Computed values

At the PET-OMat-S+D3(BJ) (machine-learned potential) level, Ga$_4$SeS$_3$ in C2/m shows a volume of 22.3 Å³ per atom.
At the r²SCAN level, neutral interstitial Au (Au$_{\mathrm{i}}$) in Au$_5$Ag$_4$Zn$_4$ in P$\bar{1}$ (vs. pure elements, 26 atoms/cell) (remark: doubtful: the cell, or its vacuum, may be too small for this result) shows a defect formation energy of 0.97 eV.